DFT results

Q: What does r2SCAN-L give for VWNi8 [Pmmm] (1 + 1 superlattice) (remark: doubtful: it includes the strain energy of another functional's geometry)?
A: The ΔE_f is 0.0 eV per atom.

Q: What does DFT-LDA give for Li2RuIrNi2Ga2 [P-4m2] (1 + 1 superlattice)?
A: The calculated E_g is 0.0 eV.

Task: estimate the SevenNet-l3i5 (machine-learned potential) result for the barium tin lead oxide Ba2SnPbO6 [No. 123] (1 + 1 superlattice).
Answer: incompressibility 116 GPa

Q: What does HISS+SOC give for CuSF [No. 12]?
A: The calculated E_g is 0.0 eV.

Task: estimate the DFT (r2SCAN) result for the Co-Ni-Cu compound Co3Ni3Cu2 [No. 31] (2 + 2 superlattice) (remark: doubtful: it includes the strain energy of another functional's geometry).
Answer: ΔE_f 0.1 eV per atom

Q: What does SOGGA give for a 2D slab of Mn2SSe2 (two layers, turned 180°, Se over Se)?
A: The workfunction is 5.3 eV.

Q: What does DFT-LDA give for Nb3In [Pm-3n]?
A: The electronic DOS in a window of about ±0.4 eV centered on the Fermi energy is 1.370 states/eV per atom.

Task: estimate the hybrid DFT (HSE06) result for Sr2CaMgCd2Sb2As2 [No. 8].
Answer: volume per atom 28 Å^3/atom

Task: estimate the DFT (PBEsol) result for CaCoAuSiGe [P-4m2] (2 + 2 superlattice).
Answer: D_calc 7.692 g/cm^3, average nearest-neighbour interatomic distance 2.565 angstrom, unit-cell edge length a 4.083 angstrom, c lattice constant 10.28 angstrom, average distance between Si and its 5 nearest neighbours 2.405 angstrom and average distance between Ge and its 5 nearest neighbours 2.486 angstrom

Q: What does DFT-LDA give for molybdenum(IV) sulfide (MoS2) [No. 166]?
A: The electronic DOS in a window of about ±0.4 eV centered on the Fermi energy is 0.460 states/eV per atom.

Task: estimate the DFT (r2SCAN) result for Sn3Ge3S2Se2Te2 [No. 25] (1 + 1 superlattice).
Answer: ΔE_f -0.2 eV per atom

Q: What does DFT (PBEsol) give for the Ni-Pt-Zn compound NiPtZn6 [No. 123] (1 + 1 superlattice)?
A: The ΔE_f is -0.3 eV per atom.

Task: estimate the DFT (PBEsol) result for the Lu-Ir-Al compound LuIrAl2 [No. 63].
Answer: electronic DOS in a window of about ±0.4 eV centered on the Fermi energy 0.529 states/eV per atom

Task: estimate the r2SCAN+D3(BJ) result for a 2D slab of In2SeS (two layers, parallel, S over Se) (remark: doubtful).
Answer: ionisation energy 6.0 eV

Q: What does LAK give for A15 Mo3Al [Pm-3n]?
A: The electronic DOS in a window of about ±0.4 eV centered on the Fermi energy is 0.414 states/eV per atom.

Q: What does DFT (r2SCAN) give for the Zr-Rh-Ag compound Zr4RhAg [No. 65]?
A: The D_calc is 7.896 g/cm^3, the average nearest-neighbour interatomic distance is 2.910 angstrom, the unit-cell edge length a is 4.717 angstrom, the unit-cell parameter b is 10.90 angstrom, the c lattice constant is 4.708 angstrom and the average distance between Ag and its 8 nearest neighbours is 2.912 angstrom.